Simulation summary

Formula; Space group; Case; Theory; Remark; Result
germanium; -; substitutional copper dopant (Cu_{Ge}), at the measured lattice, charge -2, spin 1/2, about Cs symmetry, nucleus: Ge with 4 Ge at 2.45 to 2.47 Å, 5.95 Å from the atom with the most spin, mean of 2 alike; r2SCAN on HSE06 geometries; "probably depends on the cell's size; sensitive to the k-mesh; the isotropic part lacks core polarization"; "isotropic ⁷³Ge hyperfine coupling a -13.2 MHz; axial ⁷³Ge hyperfine coupling b (A∥ = a + 2b) -2.20 MHz"
an O vacancy with 2 N in place of 2 O beside it near the interface of amorphous SiO2 on amorphous InGaZnO4; -; 6.4 Å into the amorphous InGaZnO4 from interface 1; r2SCAN; "one site in one model; a metastable level in HSE06; the glass itself may hold the carrier; a nearby site is lower; a lower state of another sort isn't counted; the defect moves or rebonds away from this site; includes a wider rearrangement of the stack; the same calculation in HSE06 missed its lab check"; "transition level above valence band of amorphous InGaZnO4 (+2/+1) 0.76 eV; transition level above valence band of amorphous InGaZnO4 (+1/0) 0.62 eV"
reconstructed clean β-Si₃N₄(0001); -; one impact of a neutral 25 eV H atom, incidence angle 0° from the normal, aimed 0.1 Å from the highest Si, line passing an Si (0.6 Å below the top) at 0.10 Å and an N (at the top) at 1.66 Å, 0 K; r2SCAN molecular dynamics; "the pseudopotentials make the closest collision's repulsion too low; one trajectory, not a mean"; "kinetic energy of the atoms that stay (at the run's end, after 75 fs) 1.16 eV; gain in potential energy (at the run's end, after 75 fs) 1.33 eV; energy carried off by the damping that stands for the surrounding solid (at the run's end, after 75 fs) 0.35 eV"
alpha-quartz SiO2; P3221; Ga on Si's site next to interstitial Na, charge 0, atom: Ga with 4 O at 1.78 to 1.85 Å, part of the defect; r2SCAN; -; Bader charge of Ga (ground state) 2.00 e
a-InGaZnO (In:Ga:Zn = 1:3:2); -; "O atom (bonded to 1 In and 2 Ga; 2.35 Å from the defect) at an O vacancy (charge +2; the missing O was bonded to 1 In and 2 Ga; nearest metals Ga at 2.4 Å, In at 2.5 Å, Ga at 2.5 Å, Zn at 2.9 Å and Zn at 3.3 Å)"; r2SCAN; "such values missed their lab check; a learned potential made the glass"; "quadrupole coupling C_Q of ¹⁷O 5.61 MHz; field-gradient asymmetry η 0.04"
Si(110) capped by a monolayer of H, one on each topmost Si; -; etch step OH(g) → OH (on the site's own Si and its neighbour Si), with the surface's Si-Si parted (the first reaction of OH• near the Si-Si back bond of (*Si)(*SiH)2Si(OH)), surface unit cell of 1.25 nm²; RPBE//r2SCAN+rVV10; "r2SCAN+rVV10 missed its lab check on barriers; a barrierless path may exist; a lower path may exist; another bond may react more easily; semilocal DFT tends to lower or remove radicals' barriers"; "activation barrier (from the start of the path) 0.22 eV; transition-state energy (relative to the separated reactants) -1.41 eV; reverse barrier 0.13 eV"
N-doped 2H-MoS₂ (P63/mmc) with 2.08% of S sites substituted (7.7×10²⁰ cm⁻³); -; layered bulk, periodic dopants (q = 0), undoped r2SCAN+rVV10 cell, w/o SOC; HSE06 on r2SCAN+rVV10 geometries; "not checked against measurements; its carriers are neither clearly free nor bound"; "shift on doping of the lowest level into which the conduction band edge splits -0.036 eV; spectral weight of the lowest level into which the conduction band edge splits 10 %; shift on doping of the second-lowest level into which the conduction band edge splits 0.059 eV; spectral weight of the second-lowest level into which the conduction band edge splits 75 %; shift on doping of the third-lowest level into which the conduction band edge splits 0.224 eV; spectral weight of the third-lowest level into which the conduction band edge splits 10 %"
Fe diffusion along the coincidence interface of Cu(111) with β-Si3N4(0001); -; matched at 9:1 surface cells, rotated by 0°, Si3N4 strained by -0.3% and -0.3%; RPBE; "the same calculation in r2SCAN missed its lab check; an idealized interface; may depend on the cell's width"; "migration barrier of the Fe interstitial or interstitialcy (along [-101]) 1.68 eV; migration barrier of the Fe interstitial or interstitialcy (along [1-21]) 1.68 eV"
interstitial C in the Mo(111) subsurface; -; C in its lowest-energy position at depths up to 2.15 Å, 1.9 atoms nm⁻²; rev-vdW-DF2; -; "height of C above the clean surface's top atoms -2.34 Å; distance from C to the nearest Mo 2.03 Å; Bader charge of C -1.29 e"
ZnTe (F-43m) with P on 6.25% of the Te sites (1.1×10²¹ cm⁻³); -; periodic array of neutral dopants, at the undoped r2SCAN+rVV10 lattice, no spin-orbit coupling; TASK on r2SCAN geometries; not checked against measurements; Fermi level below the valence band edge (undoped host with as many holes in jellium) 0.257 eV
MoSi2; I4/mmm; Cl trapped at a vacancy of Mo, Cl next to 5 Si, including the vacancy's formation, Cl taken from Cl2 gas, removed Mo referred to the pure element; RPBE on rescaled r2SCAN geometries; "not checked against measurements; vacancy energies converge slowly with the cell's size in this crystal"; "solution energy (without zero-point energy) 6.30 eV; solution energy (with zero-point energy from r2SCAN) 6.34 eV"
substitutional Nb on the Si site 3.1 Å below the Ni-terminated δ-Ni₂Si(100) surface; -; axes chosen so that b < a < c; r2SCAN+rVV10 on rescaled rev-vdW-DF2 geometries; "the same calculation in rev-vdW-DF2 missed its lab check on pure metals; the clean slab may be magnetic"; substitution energy (Nb taken from solid Nb, Si returned to solid Si) 1.92 eV